We ran r²SCAN+rVV10 on ITeTl3 (C2/m, #12) and found that its volume is 37.4 Å^3/atom.
We ran HSE06 on barium lanthanum ruthenium oxide (Ba2LaRuO6) (R-3, #148) (remark: not the ground state) and found that its ΔEf is -2.46 eV per atom.
We ran HSE06+D3(BJ) on AsBrSe (P2_1/m, #11) and found that its min. optical phonon freq. at Γ (imag. as negative) is 46.84 1/cm.
We ran PBEsol+DMFT on intermetallic MgNi2Ga (P4/mmm, #123) and found that its maximum long-time d-shell magnetic moment in the paramagnetic phase is 0.072 μ_B, its largest instantaneous d-shell moment m_inst is 0.932 μ_B and its mass enhancement factor is 1.297.
When Al4As2PSb (I-4, #82) (keeping the Ga4As2PSb lattice) is calculated with HSE06, the nearest-neighbor distance averaged over all atoms is 2.445 Å and the ⟨d⟩ from the Al site to its 4 NNs is 2.488 Å.
We ran PBEsol on intermetallic Li4BaBi2 (R-3m, #166) and found that its ΔEf is -0.71 eV per atom.
We ran PET-OMat-S (machine-learned potential) on manganese indium gallium carbide (Mn6InGaC2) (Fm-3m, #225) (+2% uniaxial strain parallel to [001]) and found that its energy difference ΔE with respect to the unstrained lattice is 2.811 meV/atom and its uniaxial stress (+ tensile, − compressive) is 3.661 GPa.
We ran HSE06 on intermetallic AgCu2Al (I4/mmm, #139) and found that its mean density of states in a window of roughly ±0.2 eV centred on EF is 0.261 states/eV per atom and its average vF is 11.85 10⁵ m/s.
We ran LDA on magnesium cadmium oxide (Mg3CdO4) (Pmm2, #25) (keeping the Mg3ZnO4 lattice) and found that its computed Eg is 1.00 eV.
We ran HSE06+BSE on GeO4Zn2 (Cmc2_1, #36) and found that its refractive index at λ = 589 nm from the Bethe–Salpeter equation is 2.079. As measured, GeO4Zn2 (hexagonal, R-3) has a refractive index of 1.769 (at 589 nm, in the basal plane).
When B3GaN4 (Pm, #6) (keeping the ScB3N4 lattice) is calculated with PET-MAD-S 1.6 (machine-learned potential) (remark: without LO-TO splitting), the highest-frequency Γ mode without LO–TO splitting is 1211 1/cm.
We ran MS1 on intermetallic MgNiPd2 (P4/mmm, #123) and found that its volume is 13.8 Å^3/atom.
We ran DD-RSH-CAM on AlGaNP (Cc, #9) and found that its computed smallest valence-to-conduction band gap at the same k-point is 2.607 eV.
We ran r2SCAN on intermetallic FeRh2Pb (I4/mmm, #139) and found that its volume is 15.7 Å^3/atom.
We ran WC on intermetallic ScRhNiCu (F-43m, #216) (remark: doubtful: the average over energy may be far from the value at the Fermi level itself, and can even change the other way) and found that its mean density of states in a window of roughly ±0.2 eV centred on EF is 0.633 states/eV per atom.
When AsCu3S4 (P-43m, #215) (+1% uniaxial strain parallel to [110]) is calculated with HISS, the energy difference ΔE with respect to the unstrained lattice is 0.542 meV/atom and the uniaxial stress (+ tensile, − compressive) is 0.987 GPa.
We ran SOGGA on Al6As4GaSb3 (C2/m, #12) and found that its mean density of states in a window of roughly ±0.4 eV centred on EF is 0.353 states/eV per atom.
When HfNbO7Si2 (C2, #5) is calculated with AM05, the mean density of states in a window of roughly ±0.4 eV centred on EF is 0.316 states/eV per atom.
When intermetallic ScZrZn2 (P4/mmm, #123) is calculated with HSE06, the ΔEf is -0.34 eV per atom.
When cesium rubidium telluride (CsRbTe2) (Pmc2_1, #26) (under biaxial strain of +2% in the (001) plane) is calculated with PBEsol (remark: without LO-TO splitting), the highest-frequency Γ mode without LO–TO splitting is 150 1/cm.
When copper zinc titanium sulfide (Cu2ZnTiS4) (I-42m, #121) is calculated with PET-MAD-S 1.6 (machine-learned potential) (remark: without LO-TO splitting), the highest-frequency Γ mode without LO–TO splitting is 392 1/cm.
When intermetallic Ca4Ru (Pm-3m, #221) is calculated with HISS, the computed Eg is 0.00 eV.
When Au2CdSe2SiTe2 (C2, #5) is calculated with SevenNet-0+D3(BJ) (machine-learned potential), the min. optical phonon freq. at Γ (imag. as negative) is 19.37 1/cm.
When magnesium zinc selenide (Mg3ZnSe4) (Amm2, #38) (+2% biaxial strain in (010), no Poisson relaxation) is calculated with optPBE-vdW, the computed smallest valence-to-conduction band gap at the same k-point is 1.808 eV.